FeCoAs (space group No. 62)
functional: r²SCAN
atomic volume: 13 Å³ per atom

KCoO2 (space group No. 123)
functional: r2SCAN+U
theoretical band gap: 0.0 eV

Ra2LaPaO6 (space group No. 148)
functional: HSE
theoretical direct gap Eg^dir: 5.26 eV

Ta3AlC2 (space group P63/mmc)
functional: r²SCAN
lowest Drude plasma frequency in any crystal direction: 1.56 eV
maximum plasma frequency over all directions: 1.83 eV
r.m.s. velocity on the Fermi surface: 4.80 10⁵ m/s
resistivity × mean free path (ρλ): 78.9 10⁻¹⁶ Ω m²
product of bulk resistivity and mean free path along the most favourable axis: 73.3 10⁻¹⁶ Ω m²
resistivity–mean free path product along the least favorable axis: 93.2 10⁻¹⁶ Ω m²